Computed values

Q: What does ensemble Monte Carlo (on r2SCAN's valleys corrected by HSE06) give for tetragonal BeS4Zn3 [I-42m, #121] (bands: hse06, direction: fastest, kelvin: 300, field: 100, length: 50)?
A: The MC-simulated electron mobility μ_n along the applied field is 400 cm²/Vs.

Task: estimate the ensemble Monte Carlo (on r2SCAN's valleys corrected by HSE06) result for orthorhombic As2GeK2 [Ibam, #72] (remark: with couplings borrowed from higher states).
Answer: MC-simulated electron mobility μ_n along the applied field 11 cm²/Vs, average energy per electron in an electric field of 100 kV/cm 0.0415 eV, electron ⟨v⟩ over the first 50 nm travelled at F = 100 kV/cm 0.10 10⁷ cm/s and drift velocity of electrons in an electric field of 100 kV/cm 0.10 10⁷ cm/s

Q: What does ensemble Monte Carlo (on r2SCAN's valleys corrected by HSE06, with an input set by hand) give for tetragonal BeCu2GeS4 [I-42m, #121] (bands: hse06, direction: fastest, kelvin: 300, field: 100, length: 50, screening: 0.0072) (remark: with an input chosen by hand)?
A: The MC-simulated electron mobility μ_n along the applied field is 380 cm²/Vs.

Task: estimate the ensemble Monte Carlo (on r2SCAN's valleys corrected by HSE06, with an input set by hand) result for orthorhombic As2Ba2Zn [Ibam, #72] (bands: hse06, direction: fastest, kelvin: 300, field: 100, length: 50, screening: 0.022) (remark: with an input chosen by hand).
Answer: MC-simulated electron mobility μ_n along the applied field 110 cm²/Vs

Task: estimate the ensemble Monte Carlo (on r2SCAN's valleys corrected by HSE06, with an input set by hand) result for monoclinic Ag2O4SiZn [Pc, #7] (bands: hse06, direction: fastest, kelvin: 300, field: 100, length: 50, deformation: 2.3) (remark: with an input chosen by hand).
Answer: MC-simulated electron mobility μ_n along the applied field 100 cm²/Vs

Q: What does ensemble Monte Carlo (on r2SCAN's valleys corrected by HSE06, with an input set by hand) give for chalcopyrite CdGeP2 [I-42d] (bands: hse06, direction: fastest, kelvin: 300, field: 100, length: 50, height: 0.08) (remark: with an input chosen by hand)?
A: The MC-simulated electron mobility μ_n along the applied field is 1600 cm²/Vs.

Task: estimate the ensemble Monte Carlo (on r2SCAN's valleys corrected by HSE06) result for orthorhombic CsKSe3 [Cmc21, #36] (bands: hse06, direction: fastest, kelvin: 300, field: 58, length: 50).
Answer: MC-simulated electron mobility μ_n along the applied field 66 cm²/Vs

Q: What does ensemble Monte Carlo (on r2SCAN's valleys corrected by HSE06) give for rhombohedral Bi3InSe6 [R3m, #160]?
A: The MC-simulated electron mobility μ_n along the applied field is 390 cm²/Vs.

Q: What does ensemble Monte Carlo (on r2SCAN's valleys corrected by HSE06, with an input set by hand) give for ZnAlAsSe [Pmn21] (bands: hse06, direction: fastest, kelvin: 300, field: 100, length: 50, height: 0.28) (remark: with an input chosen by hand)?
A: The MC-simulated electron mobility μ_n along the applied field is 1100 cm²/Vs.

Task: estimate the ensemble Monte Carlo (on r2SCAN's valleys corrected by HSE06, with an input set by hand) result for Ca2CdP2 [Cmc21] (bands: hse06, direction: fastest, kelvin: 300, field: 100, length: 50, height: 0.5) (remark: with an input chosen by hand).
Answer: MC-simulated electron mobility μ_n along the applied field 310 cm²/Vs

Task: estimate the ensemble Monte Carlo (on r2SCAN's valleys corrected by HSE06) result for brownmillerite Ba2In2O5.
Answer: MC-simulated electron mobility μ_n along the applied field 170 cm²/Vs, average energy per electron in an electric field of 20 kV/cm 0.042 eV, electron ⟨v⟩ over the first 50 nm travelled at F = 20 kV/cm 0.29 10⁷ cm/s and drift velocity of electrons in an electric field of 20 kV/cm 0.31 10⁷ cm/s

Q: What does ensemble Monte Carlo (on r2SCAN's valleys corrected by HSE06) give for orthorhombic CuKSe3Zr [Cmcm, #63] (remark: with imaginary phonons left out, with couplings borrowed from higher states)?
A: The MC-simulated electron mobility μ_n along the applied field is 42 cm²/Vs, the average energy per electron in an electric field of 100 kV/cm is 0.051 eV, the electron ⟨v⟩ over the first 50 nm travelled at F = 100 kV/cm is 0.40 10⁷ cm/s and the drift velocity of electrons in an electric field of 100 kV/cm is 0.41 10⁷ cm/s.

Q: What does ensemble Monte Carlo (on r2SCAN's valleys corrected by HSE06) give for brannerite-type O6V2Zn [C2/m, #12] (remark: with couplings borrowed from higher states)?
A: The MC-simulated electron mobility μ_n along the applied field is 6 cm²/Vs, the average energy per electron in an electric field of 300 kV/cm is 0.042 eV, the electron ⟨v⟩ over the first 50 nm travelled at F = 300 kV/cm is 0.145 10⁷ cm/s and the drift velocity of electrons in an electric field of 300 kV/cm is 0.15 10⁷ cm/s.

Q: What does ensemble Monte Carlo (on r2SCAN's valleys corrected by HSE06) give for SrMg2P2 [P-3m1]?
A: The MC-simulated electron mobility μ_n along the applied field is 150 cm²/Vs, the average energy per electron in an electric field of 100 kV/cm is 0.078 eV, the electron ⟨v⟩ over the first 50 nm travelled at F = 100 kV/cm is 0.99 10⁷ cm/s and the drift velocity of electrons in an electric field of 100 kV/cm is 1.05 10⁷ cm/s.

Task: estimate the ensemble Monte Carlo (on r2SCAN's valleys corrected by HSE06, with an input set by hand) result for α-SeSn [Pnma, #62] (bands: hse06, direction: fastest, kelvin: 300, field: 100, length: 50, screening: 0.074, height: 0.02) (remark: with an input chosen by hand, with couplings borrowed from higher states).
Answer: MC-simulated electron mobility μ_n along the applied field 130 cm²/Vs